DFT results

When Sc2TiNbGe2 (#115) is calculated with TASK, the calculated VBM–CBM gap is 0.00 eV.

When a neutral native Ir interstitial in La7Ir3 (#186) (40-atom cell) is calculated with BLYP, the average DOS within approximately ±0.4 eV of the Fermi level is 1.028 states/eV per atom.

We ran DFT (PBEsol) on a (10-10) film of YNb2B6 (about 14 Å thick ({11-20} on the underlying hexagonal axes), with V for the outermost Nb) and found that its electron work function is 5.49 eV.

When a 2D slab of ZrTeS4 (#12) (1 layer) is calculated with r2SCAN+D3(BJ), the calculated VBM–CBM gap is 1.45 eV.

When Cs2AgCoCl6 (#164) is calculated with SevenNet-l3i5+D3(BJ) (machine-learned potential), the formation enthalpy is -1.26 eV per atom.

When a (100) surface slab of Pd4AgSn (about 8 Å thick (on the ordered crystal's own axes), with Cu for the outermost Pd) is calculated with hybrid DFT (HSE06), the calculated VBM–CBM gap is 0.00 eV.

We ran DFT (r2SCAN) on a (110) slab of Pt3AuZn4 (#123) (8.1 Å film) and found that its surface energy is 1.58 J/m².

We ran HISS on LaCoGa6 (P4/mmm) and found that its average DOS within approximately ±0.4 eV of the Fermi level is 0.246 states/eV per atom.

We ran TASK on ordered Zr0.75Ti0.25N (#139) and found that its average DOS within approximately ±0.4 eV of the Fermi level is 0.368 states/eV per atom.

When a neutral H interstitial in La3GaO (#123) (25-atom cell, from the pure elements) is calculated with DFT (PBEsol), the E_form is -0.52 eV.

We ran hybrid DFT (HSE06) on Au4Mg2SiGeS6Se2 (Cm) and found that its E_mix (ref. Au2MgSiS3Se and Au2MgGeS3Se, both Cm) is 0.664 meV per atom.

When a (001) slab of Pt2Cu (#62) (8.1 Å film) is calculated with MEAM (force field), the surface energy is 1.72 J/m².